Calculated properties

At the PBEsol+DMFT at 600 K level, double perovskite La2NiMnO6 in P21/c, monoclinic (double counting: following, kelvin: 600) shows a proportion of states on the magnetic ions at that gap's poorer edge of 2 %. According to r²SCAN+U, K2Co3V2O8(OH)2 in C2/m, monoclinic has a current spin polarization P (maximized over direction) of 0.0 %, a max. AM spin splitting of 0.00 eV and an average AM spin splitting of 0.000 eV. At the r²SCAN+rVV10 level, Be4OF6 in Pmn21, orthorhombic shows an enthalpy of formation of -3.39 eV/atom. At the r²SCAN+U level, Mn2FeNbO6 in R3 shows a density ρ of 5.22 g/cm^3. According to r²SCAN, NaCrO2 in I-4, tetragonal has an enthalpy of formation of -1.93 eV/atom. Measurements on NaCrO2 (R-3m) find a formation enthalpy of -208.9 kcal/mol, or -2.265 eV/atom (298 K). At the r²SCAN level, Ca2Mg4Ta3N9 in P1, triclinic shows a net spin moment of 0.00 μB/atom. At the r²SCAN level, BeCO3 in P4122, tetragonal shows an enthalpy of formation of -2.06 eV/atom. Experiment gives BeCO3 (phase not stated) a formation enthalpy of -245 kcal/mol (298.15 K). According to r²SCAN, Li2SrEuP2 in P-3m1, trigonal has a density ρ of 4.06 g/cm^3, an energy relative to the most stable decomposition products of 7 meV per atom, an atomization energy per atom of 3.47 eV/atom and a DOS at the Fermi level of 0.07 per eV per atom. At the r²SCAN+rVV10 level, GaGeTe in R-3m, rhombohedral shows an atomic volume of 27.8 A^3/atom. According to r²SCAN, FeRuO3F2 in Amm2, orthorhombic has a highest magnetic moment on any atom of 3.78 Bohr magnetons, a magnetisation μ0M of 0.00 T, a magnitude of the spin polarization at the Fermi level of 0.0 % and an energy of the lowest non-ferromagnetic order relative to the ferromagnetic state of -125 meV per magnetic atom. At the PBE0 level, CuMn2Sn2O6(OH)4 in P21/c, monoclinic shows a net spin moment of 0.00 μB/atom. At the r²SCAN+rVV10 level, CaGd2CBr3 in I4122, tetragonal shows an enthalpy of formation of -1.53 eV/atom. According to r²SCAN, KPO3 in Pnma, orthorhombic has a density ρ of 2.43 g/cm^3, an energy relative to the most stable decomposition products of 13 meV per atom and an atomization energy per atom of 4.99 eV/atom. Measurements on KPO3 (phase not stated) find a density of 2.39 g/cm³. According to r²SCAN+rVV10, LaO2H in I4/mcm has a net spin moment of 0.00 μB/atom. At the r²SCAN level, MnGeF8 in Imm2, orthorhombic (element: Li) shows an average Li insertion potential of 5.39 V and a Li insertion capacity of 94 mAh/g. At the r²SCAN level, Mg2BN2Br in C2/c, monoclinic shows a density ρ of 3.00 g/cm^3, an energy relative to the most stable decomposition products of 6 meV per atom and an atomization energy per atom of 4.69 eV/atom. Measurements on Mg2BN2Br (monoclinic) find a density of 3.004 g/cm³ (powder, X-ray density).